First-principles data

Calculations on tantalum-site calcium (Ca_Ta) in ferroelectric lithium metatantalate [R3c] with r²SCAN yield a distance from the Ca atom to its nearest neighbour, O (charge +1) of 2.19 Å, a displacement of the Ca atom from the lattice site (charge +1) of 0.10 Å, a distance from the Ca atom to its nearest neighbour, O (charge -2) of 2.18 Å, a displacement of the Ca atom from the lattice site (charge -2) of 0.02 Å, a distance from the Ca atom to its nearest neighbour, O (charge -3) of 2.18 Å and a displacement of the Ca atom from the lattice site (charge -3) of 0.04 Å.

With DD-RSH-CAM, we obtain for Ca on Zr's site in HfZrO4 [P-1] (an ordered alloy) a distance from the Ca atom to its nearest neighbour, O (charge -2) of 2.20 Å and a displacement of the Ca atom from the lattice site (charge -2) of 0.06 Å.